copper gold iodide CuAu$_{3}$I$_{4}$ (#215) | rSCAN | formation energy -0.10 eV per atom
C$_{3}$Ge$_{4}$Sn$_{5}$ (#156) | DFT-PBEsol | formation energy 0.49 eV per atom